Simulation summary

Task: estimate the HSE06 result for ThTeF2 (Pmmn) (-1.6% uniaxial strain parallel to [001]) (remark: without LO-TO splitting).
Answer: ω_max(Γ) 385 cm-1

Task: estimate the r2SCAN+D3(BJ)-ATM result for Ca4PBiBrCl (P2/m).
Answer: formation energy per atom -1.7 eV atom⁻¹

Task: estimate the PBEsol result for Ca2PdAu (Fm-3m) (remark: without LO-TO splitting).
Answer: ω_max(Γ) 215 cm-1

Q: What does B3PW91 give for GaB2P3 (P3m1) (at 4 GPa)?
A: The calculated E_g (direct) is 2.561 eV.

Q: What does PBEsol give for Hg2Ca3SrGe2 (P-4m2)?
A: The cell volume per atom is 26 Å3/atom.

Task: estimate the mBEEF result for ordered AlP0.5As0.5 (Pmc2_1) (+1.5% uniaxial strain parallel to [100]).
Answer: calculated E_g (direct) 2.174 eV

Task: estimate the HSE06 result for ZrScRh10 (C2/m) (-1.5% uniaxial strain along [100]).
Answer: cell volume per atom 14 Å3/atom

Q: What does PBEsol give for Ba2Tl2O5 (Ima2) (-2.4% biaxial strain in the (001) plane) (remark: without LO-TO splitting)?
A: The ω_max(Γ) is 566 cm-1.

Q: What does LAK give for Pd2La2GeAs (P-6m2) (remark: doubtful: it includes the strain energy of another functional's geometry)?
A: The formation energy per atom is -1.1 eV atom⁻¹.

Q: What does HSE06 give for HgCdSeTe (Pm) (+1.6% uniaxial strain parallel to [001])?
A: The calculated E_gap is 0.5 eV.

Q: What does PBEsol give for Zn4Sb2IBr (I-4)?
A: The formation energy per atom is -0.2 eV atom⁻¹.

Q: What does r2SCAN give for Sn2HfO6 (P-31m) (+2.4% uniaxial strain parallel to [0001])?
A: The a-axis lattice constant is 5.220 Å, the unit-cell edge length c is 4.658 Å, the calculated density is 7.733 g cm⁻³, the mean nearest-neighbour distance is 2.074 Å, the shortest Sn–X distance (X in the first shell) is 2.069 Å and the d_max from Sn to its first coordination shell is 2.069 Å.

Task: estimate the r2SCAN result for Ba6HfO8 (Fm-3m) (remark: without LO-TO splitting).
Answer: ω_max(Γ) 555 cm-1

Task: estimate the mBEEF result for Pb3SrS4 (R-3m) (+0.5% uniaxial strain parallel to [1-100]).
Answer: energy relative to the unstrained structure 0.113 meV atom⁻¹ and applied uniaxial stress (σ > 0 for tension) 0.347 GPa

Task: estimate the r2SCAN+D3(BJ) result for SnTaSSe3 (P3m1) ([11-20], [1-100] shear strain component = +4.5%).
Answer: average DOS within approximately ±0.2 eV of the Fermi level 0.358 states/eV per atom, energy relative to the unstrained structure 7.405 meV atom⁻¹ and shear stress 2.233 GPa

Q: What does SevenNet-0 (machine-learned potential) give for GaAl3Cr (R-3m)?
A: The formation energy per atom is -0.1 eV atom⁻¹.

Q: What does optB88-vdW give for zinc-blende gallium(III) nitride (F-43m) (+2% isotropic strain within the (110) plane)?
A: The energy relative to the unstrained structure is 10.87 meV atom⁻¹ and the average in-plane stress (tensile positive) is 7.338 GPa.

Task: estimate the BEEF-vdW result for A15 IrMo3 (remark: without LO-TO splitting).
Answer: ω_max(Γ) 261 cm-1

Q: What does DSH give for barium aluminum tantalate (Fm-3m) (at 8 gigapascals)?
A: The calculated E_g (direct) is 6.451 eV.

Task: estimate the PET-OMat-S (machine-learned potential) result for Ga2AlInPSb3 (Cm).
Answer: cell volume per atom 29 Å3/atom

Task: estimate the PBEsol result for Ni2PtMo (I-4m2).
Answer: elastic Debye temperature θ_D 408.8 K

Q: What does MACE-MPA-0 (machine-learned potential) give for GaY5N6 (P2/m)?
A: The bulk elastic modulus is 138 GPa.

Task: estimate the PBEsol result for NiCdC2O6 (R-3) (-1% isotropic strain within the (0001) plane).
Answer: cell volume per atom 10 Å3/atom

Q: What does r2SCAN give for Mg2Si2As3P (C2)?
A: The average distance between P and its 2 nearest neighbours is 2.259 Å and the average distance between As and its 2 nearest neighbours is 2.357 Å.